- Sn4Si3GeO16 [Imm2, no. 44]: hybrid DFT (HSE06) (remark: doubtful: it includes the strain energy of another functional's geometry) energy of mixing from SnGeO4 and SnSiO4 in the Immm structure -5.301 meV/atom